Calculated properties

Task: estimate the r²SCAN result for a (100) film of AlGaCa6 (film thickness ca. 13 Å, Miller indices {110} in the underlying tetragonal lattice, Cd substitution at the outermost Al positions).
Answer: WF 2.91 eV

Q: What does optB88-vdW give for the (100) surface of tetragonal Pt2Ti2Mg in #127 (3.8-Å-thick slab)?
A: The density of states within about 0.2 eV of the Fermi energy is 1.441 states/eV per atom.

Task: estimate the PBEsol result for substitutional arsenic on the tellurium site (AsTe) (site 1 of 3) in monoclinic Hg2Cd2STe3 in #8 (As doping level: 16.7%).
Answer: calculated HOMO-LUMO energy gap ΔE_HL 0.000 eV

Task: estimate the LDA result for cubic GaCr6Ge in #200.
Answer: density of states within about 0.4 eV of the Fermi energy 0.721 states/eV per atom

Q: What does r²SCAN+rVV10 give for substitutional lead on the bismuth site (PbBi) in rhombohedral Bi2SrO4 in #166 (1/8 substitution)?
A: The total spin magnetic moment of the cell is 1 Bohr magnetons and the maximum local spin moment is 0.145 Bohr magnetons.

Task: estimate the r²SCAN result for the (100) surface of tetragonal Al3GaLa in #107 (6.4-Å-thick slab).
Answer: calculated electronic band gap 0.00 eV

Q: What does PBEsol give for a (100) film of ZrYGe (about 8 Å thick, orientation given in the ordered crystal's axes, with lanthanum in place of the outermost yttrium)?
A: The density of states within about 0.2 eV of the Fermi energy is 1.046 states/eV per atom.

Q: What does PBEsol give for a neutral antimony-on-cobalt antisite defect (SbCo) in rhombohedral CoFeTi2Sb2 in #160 (24 atoms per supercell, pure elements as reference)?
A: The formation energy E_f is 3.03 eV.

Task: estimate the r²SCAN result for the (11-20) surface of rhombohedral ZrScP2 in #166 (9.2-Å-thick slab).
Answer: surface formation energy 1.63 J/m2

Q: What does r²SCAN+rVV10 give for the (110) surface of tetragonal CuNi2Ti in #123 (8.6-Å-thick slab)?
A: The WF is 4.70 eV.

Task: estimate the OFR2 result for monoclinic Mo6WTa2 in #12.
Answer: density of states within about 0.2 eV of the Fermi energy 0.494 states/eV per atom

Task: estimate the r²SCAN result for Cs2SnBr2Cl4 in I4/mmm (remark: doubtful: the result may have an error that comes from the set-up or the analysis).
Answer: calculated width of the largest electronic gap close to E_F 2.640 eV

Task: estimate the r²SCAN result for substitutional gallium on the boron site (GaB) in tetragonal Al3B2As5 in #119 (1/10 substitution).
Answer: lattice constant a 3.757 Å, lattice parameter c 27.38 Å, ⟨d_NN⟩ (dopant site, 4-fold coordination) 2.454 Å and relative variation of the volume per atom 1.861 %

Task: estimate the PBEsol result for a neutral vacant oxygen site (VO) (site 3 of 4) in tetragonal ZnMg7O8 in #123 (32 atoms per supercell, pure elements as reference).
Answer: formation energy E_f 5.60 eV

Task: estimate the WC result for the (101) surface of ScTe4 in P4/mcc (9.7 Å film).
Answer: ionization potential (IP) 5.05 eV

Task: estimate the r²SCAN+rVV10 result for the (010) surface of URuB4 in Cmmm (4.7 Å film).
Answer: density of states within about 0.2 eV of the Fermi energy 0.847 states/eV per atom

Task: estimate the PBEsol result for a (110) film of Al2PAs (around 8 Å in thickness).
Answer: lattice constant a 6.820 Å, length of lattice vector b 6.820 Å, mean nearest-neighbour distance 2.364 Å and geometric thickness (center to center of the outermost atoms) 6.413 Å

Task: estimate the r²SCAN+D3(BJ) result for the (10-10) surface of rhombohedral cadmium carbodiimide in #166 (6.1-Å-thick slab).
Answer: surface formation energy 0.93 J/m2

Q: What does HSE06 give for substitutional antimony on the mercury site (SbHg) in triclinic HgCdMg2Se4 in #1 (1/4 substitution) (remark: doubtful)?
A: The calculated width of the largest electronic gap close to E_F is 0.984 eV.

Task: estimate the BEEF-vdW result for the (10-10) surface of hexagonal InSc2N in #194 (14.0-Å-thick slab).
Answer: density of states within about 0.2 eV of the Fermi energy 0.711 states/eV per atom

Task: estimate the PBEsol result for Si substituting for Ge in Mo4GaGeC2 in P-6m2 (1 in 4).
Answer: energy of substitution -0.20 eV

Q: What does r²SCAN give for the (10-10) surface of hexagonal Ga2Ni3Sc in #194 (3.5-Å-thick slab)?
A: The surface formation energy is 1.92 J/m2.

Task: estimate the PBEsol result for hexagonal Cu2NiCo in #187.
Answer: calculated electronic band gap 0.00 eV

Task: estimate the HISS result for a neutral native platinum interstitial (Pt_{i}) in triclinic ZnPt4SrSb in #2 (42 atoms per supercell).
Answer: density of states within about 0.4 eV of the Fermi energy 0.215 states/eV per atom

Task: estimate the HSEsol result for the (001) surface of tetragonal MoTa4 in #139 (8.2-Å-thick slab).
Answer: calculated electronic band gap 0.00 eV

Task: estimate the r²SCAN result for substitutional germanium on the gallium site (GeGa) (12-fold site) in tetragonal Ga5IrHf in #123 (Ge doping level: 5%).
Answer: density of states within about 0.4 eV of the Fermi energy 0.338 states/eV per atom

Task: estimate the PET-MAD-S 1.6 (machine-learned potential) result for substitutional zinc on the aluminum site (ZnAl) in orthorhombic AlRh5 in #65 (1/6 substitution).
Answer: energy of substitution 1.33 eV

Q: What does MACE-MPA-0 (machine-learned potential) give for a neutral O vacancy (site 6 of 7) in Sr3LaTaAl3O12 in Amm2 (40-atom cell, from the pure elements)?
A: The formation energy E_f is 1.10 eV.

Q: What does PBEsol give for substitutional antimony on the molybdenum site (SbMo) (site 1 of 2) in hexagonal Mo6BaTe6 in #174 (1/12 substitution) (remark: doubtful: the moment doesn't fit the electron count, so bands are partly filled on this k-mesh)?
A: The calculated HOMO-LUMO energy gap ΔE_HL is 0.000 eV.

Task: estimate the HSE06 result for substitutional rhenium (ReGe) (site 1 of 2) in tetragonal germanium in #96 (1/48 substitution) (remark: doubtful).
Answer: energy of substitution 3.33 eV

Q: What does PBEsol give for orthorhombic Zn6RuFe in #63 (remark: not the ground state)?
A: The total magnetic moment per atom is 0.24 Bohr magnetons per atom.

Q: What does MACE-MPA-0 (machine-learned potential) give for monoclinic Ti2ScKO6 in #15?
A: The mean atomic volume is 16.2 Å^3/atom.